Relaxed structures from a DFT study of these cases:
- MoCl5 adsorbed on a full inhibitor layer of 1-octanethiol (bound by OctSH → C8H17S* + ½ H2; 5.6 per nm²) on bare TiN(100)
- the reaction MoCl5 → MoCl4* + Cl* at a full inhibitor layer of 1-octanethiol (bound by OctSH → C8H17S* + ½ H2; 5.6 per nm²) on bare TiN(100)
- the reaction [C8H17S]* + MoCl5 → Cl* + [C8H17S]MoCl4 at a full inhibitor layer of 1-octanethiol (bound by OctSH → C8H17S* + ½ H2; 5.6 per nm²) on bare TiN(100)
- MoCl5 adsorbed on a full inhibitor layer of 1-octanethiol (bound by OctSH → C8H17S* + ½ H2; 5.6 per nm²), less one molecule per cell, on bare TiN(100)
- the reaction [C8H17S]* + MoCl5 → Cl* + [C8H17S]MoCl4 at a full inhibitor layer of 1-octanethiol (bound by OctSH → C8H17S* + ½ H2; 5.6 per nm²), less one molecule per cell, on bare TiN(100)
- the reaction MoCl5 → MoCl4* + Cl* at a full inhibitor layer of 1-octanethiol (bound by OctSH → C8H17S* + ½ H2; 5.6 per nm²), less one molecule per cell, on bare TiN(100)

They can include metastable forms and reference structures, such as a clean host or a free molecule. Learned potentials proposed many of the starting structures, and made any amorphous part.

A slab (C72Cl5H153MoN80S9Ti80, net moment 1.5 μB), relaxed in r2SCAN+rVV10 with the first 80 atoms held:
400
Lattice="13.3585 0 0 0 13.3585 0 0 0 35" pbc="T T F"
N 0 0 6
N 6.679 0 6
Ti 4.676 0.668 6
Ti 11.355 0.668 6
N 2.672 1.336 6
N 9.351 1.336 6
Ti 0.668 2.004 6
Ti 7.347 2.004 6
N 5.343 2.672 6
N 12.023 2.672 6
Ti 3.34 3.34 6
Ti 10.019 3.34 6
N 1.336 4.008 6
N 8.015 4.008 6
Ti 6.011 4.676 6
Ti 12.691 4.676 6
N 4.008 5.343 6
N 10.687 5.343 6
Ti 2.004 6.011 6
Ti 8.683 6.011 6
N 0 6.679 6
N 6.679 6.679 6
Ti 4.676 7.347 6
Ti 11.355 7.347 6
N 2.672 8.015 6
N 9.351 8.015 6
Ti 0.668 8.683 6
Ti 7.347 8.683 6
N 5.343 9.351 6
N 12.023 9.351 6
Ti 3.34 10.019 6
Ti 10.019 10.019 6
N 1.336 10.687 6
N 8.015 10.687 6
Ti 6.011 11.355 6
Ti 12.691 11.355 6
N 4.008 12.023 6
N 10.687 12.023 6
Ti 2.004 12.691 6
Ti 8.683 12.691 6
Ti 0 0 8.112
Ti 6.679 0 8.112
N 4.676 0.668 8.112
N 11.355 0.668 8.112
Ti 2.672 1.336 8.112
Ti 9.351 1.336 8.112
N 0.668 2.004 8.112
N 7.347 2.004 8.112
Ti 5.343 2.672 8.112
Ti 12.023 2.672 8.112
N 3.34 3.34 8.112
N 10.019 3.34 8.112
Ti 1.336 4.008 8.112
Ti 8.015 4.008 8.112
N 6.011 4.676 8.112
N 12.691 4.676 8.112
Ti 4.008 5.343 8.112
Ti 10.687 5.343 8.112
N 2.004 6.011 8.112
N 8.683 6.011 8.112
Ti 0 6.679 8.112
Ti 6.679 6.679 8.112
N 4.676 7.347 8.112
N 11.355 7.347 8.112
Ti 2.672 8.015 8.112
Ti 9.351 8.015 8.112
N 0.668 8.683 8.112
N 7.347 8.683 8.112
Ti 5.343 9.351 8.112
Ti 12.023 9.351 8.112
N 3.34 10.019 8.112
N 10.019 10.019 8.112
Ti 1.336 10.687 8.112
Ti 8.015 10.687 8.112
N 6.011 11.355 8.112
N 12.691 11.355 8.112
Ti 4.008 12.023 8.112
Ti 10.687 12.023 8.112
N 2.004 12.691 8.112
N 8.683 12.691 8.112
N 6.676 0.002 10.239
Ti 4.65 0.654 10.229
Ti 11.361 0.681 10.231
Ti 0.663 1.993 10.241
Ti 7.371 2.016 10.229
N 5.344 2.667 10.236
Ti 10.003 3.334 10.231
Ti 3.331 3.355 10.21
Ti 5.999 4.689 10.22
Ti 12.704 4.68 10.225
Ti 1.988 6.01 10.235
Ti 8.694 6.004 10.238
Ti 11.34 7.34 10.238
Ti 4.682 7.361 10.223
Ti 0.682 8.692 10.226
Ti 7.335 8.669 10.237
Ti 3.327 10.025 10.245
Ti 10.032 10.019 10.225
Ti 6.017 11.337 10.212
Ti 12.677 11.35 10.239
Ti 2.021 12.699 10.23
Ti 8.688 12.672 10.218
N 2.668 1.346 10.273
N 9.352 1.326 10.262
N 12.018 2.681 10.273
N 1.335 4 10.267
N 8.006 4.013 10.266
N 10.69 5.333 10.27
N 3.997 5.359 10.262
N 6.683 6.671 10.272
N 13.352 6.69 10.271
N 2.676 8.011 10.271
N 9.343 8.018 10.272
N 12.028 9.341 10.268
N 5.335 9.356 10.273
N 1.331 10.701 10.275
N 8.02 10.669 10.26
N 4.014 12.015 10.272
N 10.686 12.031 10.27
N 0.004 13.35 10.27
Ti 5.348 2.667 12.221
N 3.396 3.38 12.233
N 12.757 4.707 12.247
N 6.073 11.369 12.244
Ti 6.679 13.357 12.223
N 11.417 0.697 12.273
N 0.604 1.971 12.303
N 9.942 3.3 12.289
N 5.93 4.65 12.254
N 1.939 5.98 12.3
N 8.734 6.038 12.296
N 11.287 7.309 12.294
N 4.732 7.377 12.252
N 7.277 8.644 12.287
N 0.733 8.718 12.251
N 3.278 9.991 12.31
N 10.081 10.048 12.259
N 12.619 11.319 12.285
N 8.619 12.639 12.258
N 2.079 12.728 12.27
N 4.682 0.671 12.399
Ti 9.343 1.33 12.372
Ti 2.68 1.358 12.385
N 7.346 1.995 12.393
Ti 12.02 2.694 12.375
Ti 1.359 3.983 12.381
Ti 8.002 4.014 12.383
Ti 10.697 5.328 12.379
Ti 3.988 5.381 12.37
Ti 6.687 6.642 12.372
Ti 13.354 6.702 12.376
Ti 2.69 7.999 12.387
Ti 9.34 8.034 12.381
Ti 12.038 9.336 12.378
Ti 5.332 9.389 12.384
Ti 1.332 10.718 12.379
Ti 8.034 10.65 12.371
Ti 4.031 12.018 12.399
Ti 10.666 12.057 12.366
Ti 0.012 13.346 12.383
S 10.098 0.229 14.496
S 2.276 2.801 14.502
S 11.605 4.185 14.493
S 7.472 5.26 14.532
S 3.603 6.813 14.522
S 12.929 8.169 14.498
S 8.872 9.481 14.502
S 4.887 10.911 14.544
S 0.817 12.183 14.507
H 6.544 2.388 14.663
H 5.229 4.455 14.942
H 8.041 12.396 14.948
H 6.862 8.239 14.981
H 9.654 2.95 15.137
H 12.167 10.956 15.072
H 0.332 1.535 15.167
H 1.647 5.566 15.205
H 10.981 6.909 15.161
H 2.873 9.747 15.194
C 6.189 4.348 15.459
C 8.691 13.069 15.524
C 6.553 2.881 15.646
C 7.566 8.828 15.582
C 12.84 11.63 15.616
C 1.029 2.204 15.683
C 10.333 3.629 15.661
C 2.371 6.208 15.72
C 11.665 7.596 15.672
C 3.594 10.384 15.72
H 8.114 0.606 15.772
H 9.753 4.509 15.95
H 12.262 12.52 15.88
H 7.591 2.817 15.989
H 0.462 3.081 16.005
H 11.085 8.475 15.964
H 7.012 9.684 15.971
H 3.065 11.289 16.027
H 1.828 7.088 16.075
H 4.608 2.24 16.339
H 8.699 7.145 16.284
H 6.087 4.856 16.422
H 2.211 0.617 16.532
H 5.867 1.035 16.483
H 3.486 4.548 16.518
H 9.723 11.468 16.494
C 5.661 2.106 16.613
H 11.475 2.052 16.569
H 12.809 6.016 16.573
H 4.648 8.728 16.592
H 0.544 10.029 16.575
C 8.14 7.986 16.707
C 9.188 12.379 16.783
C 1.678 1.512 16.873
C 10.937 2.954 16.878
C 3.026 5.472 16.884
C 12.302 6.936 16.885
C 4.179 9.659 16.925
C 0.043 10.96 16.86
H 6.272 6.966 17.042
H 2.429 2.181 17.307
H 11.674 3.624 17.339
H 3.833 6.09 17.294
H 13.075 7.6 17.291
H 8.853 8.586 17.284
H 7.311 11.427 17.251
H 0.812 11.607 17.297
H 9.918 13.027 17.282
H 9.146 1.906 17.45
H 4.971 10.275 17.369
H 13.268 0.461 17.527
H 11.564 10.017 17.503
H 1.22 4.522 17.585
H 10.509 5.96 17.586
C 7.049 7.467 17.635
H 2.317 8.761 17.551
C 8.073 12.032 17.759
C 0.657 1.149 17.944
C 9.871 2.594 17.904
C 12.335 10.683 17.914
C 2.026 5.149 17.99
C 11.285 6.63 17.977
C 3.127 9.358 17.991
C 5.881 2.467 18.079
H 6.556 8.317 18.12
H 7.566 12.951 18.081
H 0.104 2.052 18.231
H 9.305 3.496 18.175
H 7.974 5.613 18.239
H 11.819 11.619 18.165
H 6.958 2.527 18.281
H 5.479 3.466 18.291
H 1.545 6.078 18.321
H 10.767 7.556 18.257
H 2.664 10.297 18.322
H 9.185 10.414 18.619
C 7.583 6.528 18.707
H 5.685 0.467 18.85
H 4.185 1.363 18.823
H 10.995 1.048 18.891
H 3.109 3.51 18.891
H 12.422 5.081 18.95
H 4.133 7.672 18.873
H 0.048 9.121 18.938
H 1.807 12.968 18.938
C 5.257 1.461 19.038
C 8.61 11.281 18.968
C 1.277 0.538 19.194
C 10.443 1.958 19.16
C 2.647 4.457 19.198
C 11.91 6.013 19.219
H 8.441 7.005 19.198
C 3.695 8.624 19.2
C 12.919 10.073 19.182
H 5.717 5.623 19.314
H 6.787 10.223 19.392
H 9.33 11.917 19.5
H 2.041 1.221 19.584
H 11.185 2.637 19.602
H 3.464 5.078 19.588
H 12.693 6.682 19.601
H 4.524 9.208 19.621
H 0.358 10.726 19.558
H 8.624 0.968 19.757
C 6.549 6.179 19.768
H 0.821 3.573 19.919
H 10.104 5.086 19.934
H 1.825 7.794 19.885
H 11.092 9.198 19.919
C 7.541 10.804 19.94
H 12.826 12.962 19.895
H 6.114 7.11 20.148
C 9.387 1.623 20.203
C 0.25 0.268 20.285
C 1.636 4.201 20.308
C 10.9 5.735 20.323
C 2.673 8.358 20.299
C 11.897 9.849 20.288
H 7.01 11.666 20.365
H 13.101 1.21 20.531
C 5.45 1.831 20.501
H 8.863 2.543 20.494
H 11.415 10.804 20.538
H 7.432 4.396 20.607
H 1.17 5.154 20.588
H 10.408 6.676 20.609
H 8.689 9.121 20.625
H 2.258 9.311 20.65
H 6.519 1.966 20.708
H 4.984 2.808 20.684
C 7.12 5.395 20.941
H 10.475 0.028 21.149
H 3.644 6.63 21.141
C 8.116 9.952 21.063
H 3.823 0.624 21.221
H 2.65 2.574 21.297
H 12.007 4.156 21.273
H 8.031 5.896 21.29
H 12.96 8.274 21.296
H 1.295 12.058 21.338
C 9.969 0.958 21.44
H 6.35 8.793 21.429
H 5.384 13.208 21.353
C 4.874 0.813 21.476
C 3.254 7.597 21.483
C 12.503 9.24 21.545
C 2.218 3.548 21.554
C 11.514 5.094 21.558
H 8.841 10.546 21.635
C 0.828 13.027 21.559
H 5.249 4.742 21.775
H 1.637 0.309 21.933
H 10.753 1.604 21.857
H 3.051 4.159 21.925
H 12.31 5.743 21.947
H 4.117 8.149 21.874
H 13.325 9.875 21.898
C 7.061 9.397 22.006
H 8.147 0.022 22.113
C 6.151 5.269 22.108
H 1.405 6.795 22.238
H 0.354 2.771 22.279
H 9.699 4.185 22.259
H 10.658 8.44 22.305
H 12.31 12.25 22.253
H 5.822 6.27 22.405
H 6.487 10.226 22.428
C 8.943 0.657 22.524
C 2.261 7.371 22.615
C 13.136 12.855 22.648
C 1.188 3.373 22.663
C 10.501 4.815 22.661
H 8.248 7.733 22.738
C 11.498 9.044 22.672
H 8.458 1.594 22.824
H 12.703 0.476 22.881
C 4.984 1.271 22.921
H 0.764 4.352 22.91
H 1.86 8.336 22.943
H 11.069 10.016 22.945
H 4.545 2.264 23.049
H 7.104 3.556 23.035
H 10.025 5.759 22.955
Cl 3.697 10.831 22.988
C 7.655 8.564 23.132
H 6.028 1.325 23.236
C 6.754 4.555 23.308
H 3.282 5.678 23.518
H 10.006 12.384 23.476
H 4.479 0.587 23.603
H 11.574 3.192 23.621
H 2.144 1.732 23.718
H 7.607 5.112 23.701
H 12.518 7.404 23.659
H 0.73 11.223 23.712
C 9.56 13.346 23.743
C 2.881 6.654 23.806
H 6.879 8.144 23.775
H 8.308 9.173 23.762
C 1.741 2.726 23.924
C 11.113 4.148 23.884
C 12.106 8.387 23.903
C 0.317 12.213 23.914
H 6.028 4.441 24.115
H 10.351 0.609 24.17
H 3.703 7.239 24.226
H 11.889 4.775 24.329
H 12.922 8.99 24.31
H 2.549 3.325 24.353
H 1.121 12.811 24.351
H 8.817 13.161 24.518
H 2.153 6.5 24.606
H 0.967 2.62 24.686
H 10.36 3.954 24.651
H 11.364 8.251 24.692
Cl 6.292 11.795 24.677
H 12.898 12.1 24.672
Mo 4.225 10.801 25.191
Cl 2.198 9.736 25.659
Cl 5.321 9.077 26.128
Cl 3.619 12.6 26.375

A slab (C72Cl5H153MoN80S9Ti80, net moment 1.5 μB), relaxed in r2SCAN+rVV10 with the first 80 atoms held:
400
Lattice="13.3585 0 0 0 13.3585 0 0 0 35" pbc="T T F"
N 0 0 6
N 6.679 0 6
Ti 4.676 0.668 6
Ti 11.355 0.668 6
N 2.672 1.336 6
N 9.351 1.336 6
Ti 0.668 2.004 6
Ti 7.347 2.004 6
N 5.343 2.672 6
N 12.023 2.672 6
Ti 3.34 3.34 6
Ti 10.019 3.34 6
N 1.336 4.008 6
N 8.015 4.008 6
Ti 6.011 4.676 6
Ti 12.691 4.676 6
N 4.008 5.343 6
N 10.687 5.343 6
Ti 2.004 6.011 6
Ti 8.683 6.011 6
N 0 6.679 6
N 6.679 6.679 6
Ti 4.676 7.347 6
Ti 11.355 7.347 6
N 2.672 8.015 6
N 9.351 8.015 6
Ti 0.668 8.683 6
Ti 7.347 8.683 6
N 5.343 9.351 6
N 12.023 9.351 6
Ti 3.34 10.019 6
Ti 10.019 10.019 6
N 1.336 10.687 6
N 8.015 10.687 6
Ti 6.011 11.355 6
Ti 12.691 11.355 6
N 4.008 12.023 6
N 10.687 12.023 6
Ti 2.004 12.691 6
Ti 8.683 12.691 6
Ti 0 0 8.112
Ti 6.679 0 8.112
N 4.676 0.668 8.112
N 11.355 0.668 8.112
Ti 2.672 1.336 8.112
Ti 9.351 1.336 8.112
N 0.668 2.004 8.112
N 7.347 2.004 8.112
Ti 5.343 2.672 8.112
Ti 12.023 2.672 8.112
N 3.34 3.34 8.112
N 10.019 3.34 8.112
Ti 1.336 4.008 8.112
Ti 8.015 4.008 8.112
N 6.011 4.676 8.112
N 12.691 4.676 8.112
Ti 4.008 5.343 8.112
Ti 10.687 5.343 8.112
N 2.004 6.011 8.112
N 8.683 6.011 8.112
Ti 0 6.679 8.112
Ti 6.679 6.679 8.112
N 4.676 7.347 8.112
N 11.355 7.347 8.112
Ti 2.672 8.015 8.112
Ti 9.351 8.015 8.112
N 0.668 8.683 8.112
N 7.347 8.683 8.112
Ti 5.343 9.351 8.112
Ti 12.023 9.351 8.112
N 3.34 10.019 8.112
N 10.019 10.019 8.112
Ti 1.336 10.687 8.112
Ti 8.015 10.687 8.112
N 6.011 11.355 8.112
N 12.691 11.355 8.112
Ti 4.008 12.023 8.112
Ti 10.687 12.023 8.112
N 2.004 12.691 8.112
N 8.683 12.691 8.112
N 6.677 0.001 10.241
Ti 4.652 0.654 10.228
Ti 11.36 0.679 10.232
Ti 0.661 1.994 10.241
Ti 7.37 2.014 10.233
N 5.344 2.668 10.237
Ti 10.005 3.332 10.233
Ti 3.329 3.355 10.209
Ti 6.001 4.69 10.216
Ti 12.701 4.679 10.228
Ti 1.986 6.011 10.233
Ti 8.694 6.004 10.238
Ti 11.342 7.339 10.236
Ti 4.682 7.361 10.223
Ti 0.682 8.692 10.225
Ti 7.337 8.67 10.235
Ti 3.329 10.026 10.243
Ti 10.033 10.02 10.225
Ti 6.017 11.338 10.212
Ti 12.678 11.351 10.238
Ti 2.02 12.698 10.229
Ti 8.69 12.674 10.22
N 2.668 1.345 10.272
N 9.351 1.326 10.269
N 12.017 2.679 10.273
N 1.333 4.001 10.266
N 8.007 4.011 10.266
N 10.689 5.332 10.271
N 3.997 5.359 10.26
N 6.684 6.673 10.268
N 13.351 6.689 10.27
N 2.675 8.013 10.269
N 9.344 8.017 10.27
N 12.028 9.342 10.267
N 5.336 9.356 10.27
N 1.332 10.699 10.273
N 8.021 10.671 10.261
N 4.014 12.016 10.273
N 10.687 12.029 10.268
N 0.004 13.35 10.271
Ti 6.678 0 12.228
Ti 5.344 2.67 12.221
N 3.394 3.381 12.234
N 5.931 4.652 12.241
N 6.073 11.37 12.241
N 11.416 0.696 12.27
N 0.603 1.97 12.299
N 9.943 3.297 12.288
N 12.751 4.705 12.258
N 1.938 5.98 12.295
N 8.736 6.037 12.297
N 11.287 7.309 12.292
N 4.733 7.378 12.25
N 7.278 8.643 12.282
N 0.732 8.717 12.252
N 3.281 9.993 12.311
N 10.083 10.048 12.26
N 12.622 11.319 12.287
N 8.621 12.64 12.265
N 2.079 12.728 12.266
N 4.68 0.672 12.4
Ti 9.345 1.318 12.382
Ti 2.677 1.361 12.384
N 7.341 1.997 12.416
Ti 12.015 2.695 12.379
Ti 1.354 3.983 12.381
Ti 8.001 4.008 12.38
Ti 10.695 5.325 12.383
Ti 3.985 5.384 12.365
Ti 6.689 6.642 12.37
Ti 13.352 6.701 12.377
Ti 2.688 8.001 12.387
Ti 9.342 8.033 12.378
Ti 12.037 9.335 12.379
Ti 5.332 9.387 12.383
Ti 1.334 10.715 12.381
Ti 8.035 10.651 12.37
Ti 4.03 12.016 12.401
Ti 10.671 12.053 12.373
Ti 0.013 13.342 12.384
S 10.17 0.173 14.505
S 2.257 2.808 14.498
S 11.574 4.175 14.514
S 7.448 5.264 14.518
S 3.588 6.836 14.513
S 12.929 8.175 14.502
S 8.871 9.467 14.499
S 4.916 10.911 14.543
S 0.859 12.168 14.508
H 5.246 4.3 14.726
H 6.886 8.177 14.946
H 8.178 12.267 15.036
H 0.312 1.53 15.143
H 6.767 2.363 15.068
H 12.246 10.91 15.133
H 9.623 2.918 15.161
H 1.622 5.596 15.175
H 10.992 6.906 15.182
H 2.912 9.759 15.244
C 6.115 4.39 15.391
C 7.564 8.785 15.558
C 8.833 12.949 15.593
C 1.006 2.197 15.667
C 10.301 3.603 15.682
C 2.344 6.235 15.697
C 11.67 7.604 15.685
C 12.925 11.594 15.657
C 3.655 10.383 15.755
H 8.244 0.464 15.876
C 6.541 3.029 15.915
H 6.981 9.625 15.939
H 12.343 12.475 15.94
H 0.434 3.068 15.997
H 9.717 4.479 15.975
H 11.084 8.48 15.972
H 1.801 7.114 16.054
H 3.146 11.291 16.088
H 5.8 5.033 16.215
H 5.862 0.333 16.312
H 4.519 2.371 16.304
H 8.777 7.163 16.259
H 2.192 0.604 16.486
H 7.477 3.132 16.474
H 3.485 4.587 16.471
H 10.009 11.4 16.49
H 11.49 2.051 16.571
H 12.85 6.052 16.585
H 4.735 8.715 16.565
H 0.699 10.015 16.571
C 8.149 7.952 16.684
C 1.666 1.497 16.844
C 5.488 2.388 16.815
C 9.406 12.252 16.821
C 10.923 2.931 16.895
C 3.002 5.492 16.851
H 6.33 6.827 16.909
C 12.319 6.957 16.899
C 4.275 9.639 16.93
C 0.184 10.931 16.879
C 5.902 0.974 17.203
H 7.631 11.114 17.247
H 2.425 2.161 17.272
H 3.792 6.121 17.279
H 13.072 7.639 17.312
H 8.8 8.579 17.303
H 0.948 11.595 17.297
H 10.085 12.938 17.341
H 11.639 3.617 17.364
H 5.078 10.248 17.365
H 13.276 0.431 17.534
H 6.953 1.01 17.513
H 9.18 1.8 17.46
H 1.229 4.469 17.537
H 10.56 5.914 17.582
C 7.067 7.323 17.552
H 2.439 8.714 17.583
H 11.763 9.918 17.568
H 5.363 3.009 17.71
C 8.331 11.766 17.785
C 0.667 1.127 17.932
C 9.877 2.51 17.922
C 2.012 5.122 17.948
H 8.194 5.554 18.035
C 11.306 6.612 17.984
C 3.253 9.311 18.017
C 12.516 10.614 17.962
H 4.037 0.336 18.094
H 6.519 8.108 18.083
H 7.736 12.613 18.14
H 0.114 2.025 18.232
H 9.276 3.38 18.22
H 11.969 11.528 18.226
C 5.106 0.332 18.334
H 1.498 6.026 18.294
H 10.75 7.515 18.267
H 2.79 10.238 18.377
H 5.396 12.634 18.407
C 7.639 6.342 18.563
H 9.565 10.223 18.64
H 3.162 3.511 18.811
H 4.322 7.633 18.83
H 11.137 1.036 18.85
H 5.946 5.038 18.902
H 12.519 5.111 18.939
H 1.856 12.956 18.891
H 0.33 9.106 18.957
C 8.897 11.022 18.986
C 2.675 4.44 19.138
C 1.33 0.523 19.163
C 10.497 1.873 19.158
C 11.95 6.006 19.223
H 8.378 6.868 19.181
C 3.856 8.556 19.196
H 7.171 9.78 19.243
C 13.15 10.026 19.216
H 2.106 1.212 19.521
H 3.48 5.083 19.514
C 6.593 5.716 19.477
H 11.167 2.598 19.64
H 12.687 6.712 19.632
H 4.666 9.153 19.637
H 0.554 10.72 19.592
H 9.524 11.7 19.578
H 8.807 0.651 19.691
C 5.338 0.99 19.692
H 4.876 1.985 19.716
H 6.416 1.157 19.832
H 0.899 3.486 19.9
H 10.202 4.944 19.885
H 5.937 6.505 19.86
H 2.025 7.622 19.853
C 7.812 10.417 19.867
H 12.93 12.911 19.932
H 11.393 9.026 19.954
C 9.478 1.375 20.173
C 0.347 0.243 20.289
C 1.702 4.14 20.27
H 7.783 4.115 20.302
C 10.945 5.637 20.304
C 2.848 8.209 20.286
C 12.15 9.729 20.326
H 7.161 11.211 20.256
H 13.18 1.173 20.544
H 8.842 2.208 20.497
H 1.212 5.073 20.575
H 10.383 6.532 20.604
H 11.604 10.647 20.582
C 7.207 4.98 20.66
H 9.142 8.921 20.654
H 2.393 9.131 20.667
H 3.739 13.341 20.719
H 5.285 12.536 20.849
C 4.81 0.166 20.859
H 6.853 8.066 20.99
C 8.356 9.593 21.025
H 7.931 5.644 21.147
H 3.837 6.471 21.083
H 10.75 13.245 21.059
H 2.81 2.541 21.192
H 5.487 3.819 21.224
H 12.178 4.135 21.228
H 13.324 8.229 21.328
H 1.489 12.082 21.314
C 10.132 0.732 21.388
C 3.46 7.434 21.447
C 2.356 3.497 21.484
C 11.582 5.005 21.534
C 0.985 13.029 21.548
C 12.793 9.156 21.581
C 6.184 4.526 21.69
C 7.285 8.763 21.719
H 10.829 1.45 21.84
H 3.184 4.132 21.824
H 4.336 7.979 21.821
H 8.841 10.254 21.756
H 1.772 0.348 21.901
H 0.204 9.848 21.948
H 5.586 5.393 21.995
H 12.294 5.713 21.981
H 6.47 9.422 22.037
H 8.443 12.9 22
H 9.856 3.874 22.121
C 5.056 0.828 22.205
H 4.637 1.836 22.233
H 1.641 6.603 22.241
H 0.57 2.624 22.298
H 11.023 8.188 22.323
H 12.535 12.149 22.292
C 9.147 0.256 22.446
H 6.126 0.906 22.41
H 7.429 3.032 22.648
C 1.391 3.268 22.64
C 10.566 4.572 22.582
C 2.493 7.195 22.599
H 8.666 7.361 22.626
C 11.794 8.873 22.696
Cl 3.785 10.616 22.708
C 13.331 12.806 22.662
H 8.541 1.105 22.782
H 12.842 0.402 22.894
C 6.82 3.898 22.92
H 0.929 4.224 22.914
H 9.974 5.441 22.892
C 7.821 7.994 22.917
H 2.082 8.155 22.928
H 4.614 0.256 23.022
H 11.27 9.802 22.954
H 10.393 12.085 23.349
H 7.472 4.614 23.428
H 7.058 7.351 23.36
H 11.777 3.037 23.526
H 3.559 5.528 23.498
H 2.499 1.683 23.63
H 6.069 3.559 23.636
C 9.837 12.979 23.645
H 12.942 7.341 23.718
H 8.169 8.68 23.693
H 1.029 11.24 23.726
C 11.202 3.925 23.804
C 3.146 6.499 23.784
C 2.049 2.65 23.865
C 12.444 8.288 23.943
C 0.576 12.213 23.924
Cl 6.605 11.519 23.983
H 10.551 0.315 24.096
H 3.965 7.102 24.185
H 2.843 3.295 24.251
H 11.887 4.616 24.302
H 13.201 8.964 24.348
H 1.36 12.857 24.33
H 9.119 12.686 24.409
H 10.449 3.619 24.532
H 2.436 6.337 24.597
H 1.328 2.494 24.67
H 11.708 8.101 24.727
H 13.182 12.075 24.703
Mo 4.58 10.666 24.829
Cl 2.587 9.716 25.59
Cl 5.723 8.958 25.739
Cl 4.208 12.553 25.971
